Simulation summary

We ran r2SCAN meta-GGA on YTi2Co9 (R-3m) and found that its net magnetic moment μ is 0.9 μB/atom.
We ran r2SCAN meta-GGA on W2MnFe5B2 (P4/mbm) and found that its net magnetic moment μ is 0.1 μB/atom.
When Hf2NbMn3 (Amm2) is calculated with r2SCAN meta-GGA, the net magnetic moment μ is 0.0 μB/atom.
We ran r2SCAN meta-GGA on Mg3Ti2VN6 (P-1) and found that its net magnetic moment μ is 0.0 μB/atom.
When La2CoPtC (P4/mmm) is calculated with r2SCAN meta-GGA, the net magnetic moment μ is 0.0 μB/atom.
When MnRh2IrS8 (P2/m) is calculated with r2SCAN meta-GGA, the net magnetic moment μ is 0.0 μB/atom.
We ran r2SCAN+rVV10 on VP2H8Br6 (I4/m) and found that its net magnetic moment μ is 0.1 μB/atom.
We ran r2SCAN+U+rVV10 on TlSrMnBr6 (P-3) and found that its net magnetic moment μ is 0.0 μB/atom.
When Hf2Co2Si (Cmmm) is calculated with r2SCAN meta-GGA, the net magnetic moment μ is 0.0 μB/atom.
We ran r2SCAN meta-GGA on CrAl2 (Cmcm) and found that its net magnetic moment μ is 0.0 μB/atom.
We ran r2SCAN meta-GGA on SrNiIr (Imma) and found that its net magnetic moment μ is 0.1 μB/atom.
We ran r2SCAN meta-GGA on FePd3Pt2 (P21/m) and found that its net magnetic moment μ is 0.8 μB/atom.